amorphous InGaZnO4 generated with a cooling rate of 270 K/ps, O atom (bonded to 1 In, 1 Ga and 1 Zn; 3.54 Å from the defect) at an O vacancy holding one H (charge +1; as H on metal; the missing O was bonded to 2 In, 1 Ga and 1 Zn; nearest metals Ga at 1.8 Å, Zn at 2.2 Å, In at 2.6 Å, In at 2.8 Å and Ga at 3.3 Å)
functional: DFT-r2SCAN
remark: not checked against measurements; a learned potential made the glass; without the cell's charged background, about 0.2 eV higher per unit of positive charge; with the core hole its sign may differ
initial-state O 1s core-level binding energy shift relative to the O average in the defect-free film: 0.24 eV
O 1s binding energy shift without final-state effects, relative to the same atom in the absence of the defect: 0.23 eV

gas-phase negative-ion formation process WI + e⁻ → I + W⁻
functional: B2GP-PLYP-D3(BJ)//ωB97X-D3(BJ)
remark: not checked against measurements; includes a large, rough spin-orbit shift
thermodynamic threshold energy at 0 K: 2.10 eV

zirconium (Zr) (#194), interstitial H atom, p(H2) = 1 bar, compound formation neglected
functional: RPBE on rescaled r2SCAN geometries
remark: beyond the dilute limit, so only a formal value
base-10 logarithm of the solid solubility of hydrogen at 100 °C in atoms per matrix atom: 0.9
base-10 logarithm of the solid solubility of hydrogen at 400 °C in atoms per matrix atom: -0.9
base-10 logarithm of the solid solubility of hydrogen at 800 °C in atoms per matrix atom: -1.6

an adlayer of MeCp on Ir(111), 1.61 nm² cell
functional: RPBE//rev-vdW-DF2
remark: not checked against measurements
E_f per adsorbate at 0.6 nm⁻² (average, referenced to CH4(g) and H2(g)): 6.37 eV
E_f per adsorbate at 1.2 nm⁻² (average, referenced to CH4(g) and H2(g)): 6.49 eV
E_f per adsorbate at 1.9 nm⁻² (average, referenced to CH4(g) and H2(g)): 6.60 eV
E_f per adsorbate at 2.5 nm⁻² (average, referenced to CH4(g) and H2(g)): 6.76 eV
E_f per adsorbate at 3.1 nm⁻² (average, referenced to CH4(g) and H2(g)): 7.35 eV

amorphous 2:1:1 indium-gallium-zinc oxide, In atom (neighbours O at 2.12, 2.16, 2.20 and 2.27 Å; nearest metal Ga at 3.18 Å; 2.02 Å from the defect) with the most spin in its sphere at an O vacancy (charge +1; the missing O was bonded to 2 In and 1 Ga; nearest metals In at 2.0 Å, In at 2.1 Å, Ga at 2.8 Å, Zn at 3.7 Å and Ga at 3.8 Å)
functional: DFT-r2SCAN
remark: not checked against measurements; a learned potential made the glass; this method's Ga and In couplings were 30 to 70% too small in two measured radicals; the isotropic part lacks core polarization; this form is never the stable one in HSE06
¹¹⁵In isotropic hyperfine coupling constant: 4032 MHz
¹¹⁵In hyperfine coupling tensor principal component (smallest in magnitude): 3942 MHz
intermediate-magnitude principal value of the ¹¹⁵In hyperfine tensor: 3946 MHz
¹¹⁵In hyperfine coupling tensor principal component (largest in magnitude): 4210 MHz

clean rutile TiO2(110) surface, etch step *OH + *OH → *O + H2O(g) (H2O forming from OH and a neighbouring OH; once the site has reacted with 2 HBr), 1.15 nm^2 surface supercell
functional: RPBE//r2SCAN+rVV10
remark: not checked against measurements; a better way to the gas may need less; sensitive to the slab's thickness; the initial surface may have a lower form
Ea,overall (largest rise from any state to a later one, incl. desorption): 1.18 eV

a-In-Ga-O (cation ratio In:Ga = 1:1), O atom (neighbours Ga at 1.90 Å (which has 4 O), Ga at 1.92 Å (5 O), In at 2.07 Å (5 O)), quenched structure 1, no defects, broadening of 1 eV, energy axis shifted so the ZnO peak matches experiment
functional: r2SCAN with a full core hole
remark: not checked against measurements; a learned potential made the glass
peak absorption cross section at the oxygen K edge (1st peak out of 3): 1.02 Mb
absolute height of the 2nd of 3 peaks in the oxygen K-edge absorption spectrum: 0.86 Mb
maximum cross-section of the 3rd of 3 peaks in the O K-edge absorption spectrum: 0.43 Mb

gaseous WCl2(NH2), name: amidodichlorotungsten
functional: binary-encounter-Bethe (BEB) theory on Hartree-Fock orbitals with an ωB97M-V threshold
remark: not checked against measurements; Hartree-Fock's electronic state may differ from DFT's
total cross section for ionization by electron impact at 10 eV: 0.185 Å²
total cross section for ionization by electron impact at 12 eV: 0.541 Å²
total cross section for ionization by electron impact at 15 eV: 2.10 Å²
total cross section for ionization by electron impact at 20 eV: 5.35 Å²
total cross section for ionization by electron impact at 30 eV: 9.55 Å²
total cross section for ionization by electron impact at 50 eV: 12.8 Å²

H–Ge(100)(2×1) with one Ge–H bond per dimer atom, band of the bend of GeH bonded to three Ge (2 modes per cell) at the reacting site before the step Ge-H* + HfCl4 → Ge-Cl* + HfHCl3, supercell cross-section 1.3 nm²
functional: DFT-PBEsol
remark: not checked against measurements; rough, from few k-points
IR intensity per cell summed over both in-plane directions: 1100 km/mol

gas-phase ion-pair formation e⁻ + AlMe3(CO) → AlMe2(CO)⁺ + CH3⁻ + e⁻
functional: r2SCAN-D4//ωB97X-D3(BJ)
remark: not checked against measurements
thermodynamic threshold energy at 0 K: 9.25 eV

N at the Cu/TaN coincidence phase boundary, (111) plane of Cu against the Ta-terminated (0001) plane of WC-type TaN, Γ = 1/0.66 atoms/nm², 4:3 interface supercell, twisted by 30°, TaN lattice strained -0.6% and -0.6%
functional: RPBE
remark: the same calculation in r2SCAN missed its lab check; an idealized interface, with no sites tried inside the TaN; the conductor would break within itself first
Rice-Wang strengthening energy per solute atom (positive = strengthening, negative = embrittling), solute remaining on the TaN surface: -1.97 eV

gas-phase dissociation GeMe3(OiPr) → GeMe2(OiPr) + CH3
functional: r2SCAN-D4//ωB97X-D3(BJ)
remark: not checked against measurements
dissociation energy at 0 K: 3.11 eV

Cl diffusion into the Si-terminated NiSi2(111) surface, Cl areal density 2.0 nm⁻², from the energetically preferred site in the top 2.58 Å to that 2.58–5.16 Å below the surface
functional: r2SCAN+rVV10 on rescaled rev-vdW-DF2 geometries
remark: not checked against measurements; a host atom moved far off its site; metastable, as a structure with a displaced host atom lies over 1 eV lower; a whole plane shifted sideways, so it may depend on the slab's size
overall activation barrier Ea (not ZPE-corrected): 1.29 eV

(Sc, Ta) co-doped rutile TiO2 with 4 Sc and 4 Ta on Ti sites in 8 formula units, lowest arrangement found, stress-free, space group P-421m, the ideal rutile cell's axes a ≤ b, single domain at 0 K and fixed strain
functional: DFT (LDA)
remark: the same calculation in r2SCAN+rVV10 missed its lab check; undoped rutile TiO2 comes out much too soft
mean static dielectric constant ε0: 33.5
static relative permittivity along the a axis: 35.2
static permittivity in the b direction: 35.2
static permittivity εc: 30.3

c-indium oxide, interstitial Co atom
functional: DD-RSH-CAM
remark: a lower state may be missing; this method missed its lab check on levels
photoluminescence linewidth at 300 K for recombination of a conduction-band electron with the defect in charge state +3: 0.71 eV

GaN (F-43m), Si on Ga's site at the intrinsic stacking fault on (111), charge +1
functional: HSE06 on r2SCAN geometries
remark: not checked against measurements
dopant segregation energy at the site closest to the fault plane, taken from the side of the polar fault with the lower dopant energy, negative values meaning segregation is favored: 0.091 eV
dopant segregation energy at the most favorable site near the fault, taken from the side of the polar fault with the lower dopant energy, negative values meaning segregation is favored: 0.000 eV

the reaction MoBr2* → MoBr* + Br* on Si-terminated tetragonal MoSi2(112)
functional: harmonic transition-state theory on optB88-vdW//rev-vdW-DF2
remark: the same calculation in rev-vdW-DF2 missed its lab check on barriers
log₁₀ of the forward rate constant kf (s⁻¹) at 200 °C: 7.2
log₁₀ of the forward rate constant kf (s⁻¹) at 300 °C: 8.2
log₁₀ of the forward rate constant kf (s⁻¹) at 400 °C: 8.8
lg(k_rev/s⁻¹) at 300 °C, site-normalised, unit coverages: 7.1

hydroxylated monoclinic ZrO2(-111), with 4.5 bridging OH per nm², reaction O-H* + Ru(tmm)(CO)3 → O-Ru(CO)3(tmm·H)* (Ru(tmm)(CO)3 = tricarbonyl(trimethylenemethane)ruthenium) at a full inhibitor layer of acetylacetone (enol) (bound by Hacac + OH* → C5H7O2* + H2O; 3.0 per nm²), 1.33 nm² cell, gas at 10 Pa
functional: transition-state theory on r2SCAN+rVV10
remark: not checked against measurements; from a constrained structure, not a true saddle; the final products' energy is unknown; with estimated vibrations
base-10 logarithm of the per-site net rate in s⁻¹ at 150 °C, assuming no competing reactions: -36.0
base-10 logarithm of the per-site net rate in s⁻¹ at 250 °C, assuming no competing reactions: -29.2
base-10 logarithm of the per-site net rate in s⁻¹ at 350 °C, assuming no competing reactions: -24.6

the gas-phase dissociative ionization e⁻ + Mo(CO)5(PH3) → Mo(CO)4(PH3)⁺ + CO + 2 e⁻
functional: ωB97M-V//ωB97X-D3(BJ)
remark: not checked against measurements; far from the other functionals
thermodynamic threshold energy at 0 K: 8.93 eV

interstitial S inside the layer in free-standing monolayer WS2 (2H) under 2% biaxial tension
functional: dielectric-dependent range-separated hybrid r2SCAN
remark: the same atoms are lower as another defect; one charge is never the lowest in HSE06 (negative U); an unsure charge correction; such values missed their lab check
(−1/−2) thermodynamic transition level above the valence band edge: 2.49 eV
(−1/−2) thermodynamic transition level below the conduction band edge: -0.07 eV
(-1/-2) charge transition level relative to the vacuum level: -3.83 eV

an isolated pair of neutral V and Co atoms, lowest electronic state found, relative to the separate atoms
functional: scalar-relativistic r2SCAN
remark: not checked against measurements
interaction energy at a separation of 0.2 Å: 11396.7 eV
interaction energy at a separation of 0.25 Å: 6921.9 eV
interaction energy at a separation of 0.3 Å: 4431.5 eV
interaction energy at a separation of 0.35 Å: 2991.5 eV
interaction energy at a separation of 0.4 Å: 2115.1 eV
interaction energy at a separation of 0.45 Å: 1534.2 eV

Cu (Fm-3m), Sc on Cu's site
functional: DFT-r2SCAN
remark: the same calculation in PBEsol missed its lab check
isotropic elastic dipole (positive for lattice expansion): 9.5 eV

Al3Pt2 (#164), interstitial Al
functional: DFT-r2SCAN
point-defect relaxation volume from a 180-site supercell calculation: 5.8 Å3
nearest defect atom–Al distance: 2.71 Å
Bader charge on the Al point-defect atom: 1.78 e

oxygen interstitial at the Σ75 asymmetric grain boundary (3 -4 0)/(2 -11 10) in face-centered cubic rhodium, misorientation angle 52.2°, site no. 1 of 164 in order of increasing energy from a machine-learning potential, 0.92 solutes per nm²
functional: r2SCAN + Landauer transport
remark: this method missed its lab check on pure metals' clean boundaries
excess specific resistance relative to the clean boundary: 0.012 fΩ m²
areal resistance: 0.426 fΩ m²
electron reflection coefficient R (mean), (3 -4 0) side incidence: 50.1 %
electron reflection coefficient R (mean), (2 -11 10) side incidence: 49.6 %
Landauer conductance divided by cross-sectional area: 1.168 ×10¹⁵ S/m²

ionizing electron–Ir(CO)2 collision in the gas phase that yields the Ir(CO) cation, a neutral CO fragment and 2 free electrons
functional: CCSD(T)//ωB97X-D3(BJ)
remark: not checked against measurements
thermodynamic threshold energy at 0 K: 10.60 eV

AlN(0001), with three F for every four top Al atoms, reaction AlCl2* + F* + HCl(g) → AlCl3* + HF(g) at a top Al atom (originally bonded to 3 N and 3 F), 1.33 nm^2 surface supercell
functional: HSE06-D3(BJ)//r2SCAN+rVV10
remark: not checked against measurements; the polar slab has an unscreened field
energy change on ligand uptake: -0.17 eV

gaseous Ru(C2H4)(CO)⁺, doublet, cation of: carbonyl(ethylene)ruthenium
functional: ωB97M-V//ωB97X-D3(BJ)
electronic energy of the quartet relative to the doublet: 0.25 eV

first transition state in the aqueous oxidation of the Si-Si bond of SiH2-Si on an edge of a ten-atom cage cut from silicon and capped with H, as on a (100) face (a cluster model of silicon) by H2O2, 3 further explicit waters, etchant at 1 mol/L, multistep oxidation; at this point: Si-O forms and 2 H transfers
functional: B3LYP-D4/C-PCM
silicon–silicon separation along the bond to the leaving group: 2.358 Å
magnitude of the imaginary wavenumber: 402 cm^-1

B-O bond breaking by F⁻(aq) in B2O3 modeled as a B(OH)2-OB(OH)2 cluster, associative attack at 1 molar etchant, with 3 more water molecules included explicitly
functional: ωB97M-V/C-PCM//B3LYP-D4
remark: this method missed its lab check
ΔG‡ at 25 °C (maximum rise in G from the reactants or any prior minimum): 67.3 kJ mol⁻¹
log10 of the Eyring rate constant per bond (s⁻¹) at 25 °C and 1 M etchant: 1.0

Ba-substituted Pbca ZrO2 (antipolar orthorhombic), Ba/(all cations) = 3.12%, compensating O vacancy site fraction = 1.56%, coherent with the (111) plane of the polar phase at -1% biaxial strain, in its own most stable orientation, one SQS supercell (Zr31BaO63)
functional: r2SCAN+rVV10
remark: not checked against measurements
pseudocubic short-axis length: 5.028 Å
intermediate pseudocubic lattice constant: 5.101 Å
longest pseudocubic lattice constant: 5.265 Å

gas-phase reaction ZnCpCl → ZnCl + Cp
functional: PBE0-D3(BJ)
remark: not checked against measurements
bond strength as the dissociation enthalpy at T = 298 K: 273.1 kJ mol⁻¹
molar reaction entropy Δ_rS_m at 298 K and 1 bar: 184 J/(mol K)

amorphous silicon oxycarbide with 9% C and no H (modelled as Si42C10O64), one He atom, at one cell's bottleneck, in a ring of 6 Si, 1 C and 5 O atoms, centred 1.78 Å from the nearest atom of the undisturbed glass, closest contact He to O 2.16 Å, at the transition state
functional: r2SCAN+rVV10
remark: the glass is a bond-switching model
highest harmonic eigenfrequency of the guest with the glass immobilised: 590 cm^-1
rigid-host harmonic frequency ω of guest mode 2 (in descending order of frequency): 450 cm^-1